crystal, symmetry, theory, remark, result
VCo4Be20Al5, "I-4, No. 82", DFT-r2SCAN, -, E_f -0.26 eV per atom
K2SrTc2O5F2, "P4/nmm, No. 129", DFT-HSE06, -, theoretical lowest direct bandgap 2.36 eV
HoOCl, P4/nmm, r²SCAN+rVV10, 4f moments left out, net magnetization 0.00 Bohr magnetons per atom
ZnNi2ZrO5, Cmcm, r²SCAN+U, -, V/N 10.0 Å^3/atom
KCu4AsTe, "R3m, No. 160", HSE06+D3, -, theoretical density 6.48 g/cc; formation energy ΔEcp relative to the most competing phases 62 meV per atom
Li3MnAl2NbO7, "P3m1, No. 156", r²SCAN+U, -, G-modulus 91 GPa; E-modulus 228 GPa
YTiN2, "C2/m, No. 12", DFT-r2SCAN, -, theoretical Eg 0.00 eV
SrSmCrRuO6, "P21, No. 4", DFT-r2SCAN, -, G-modulus 81 GPa; E-modulus 213 GPa